At the r2SCAN+rVV10 level, the band of the rock of GeH2 bonded to Ge and Si (mixed with the rock of GeH2 bonded to Ge; motion of the slab's own bonds; one mode per cell) at the reacting site after the step Ge2H6(g) → Ge2H5* + H* (at neighbouring atoms of two dimers in one row (bare Si and bare Si)) on bare silicon (001) surface with a 2×1 reconstruction (2.4 nm² supercell) (remark: the product may have lower forms; less sure, as it couples to atoms that were held) shows a weight of the assigned motion in the band of 36 %.
According to r2SCAN+rVV10, the band of the rock of CH3 bonded to Si (mixed with the antisymmetric Si-C stretch of CH3 bonded to Si; skeletal bend at Si bonded to three C and O; the 2nd highest in wavenumber of 3 such; 8 modes per cell) on α-cristobalite SiO2(101) with 2.4 OSiMe3 and 2.4 OH per nm² (1.6 nm² cell) (remark: one of several forms of this termination) has a weight of the assigned motion in the band of 61 %.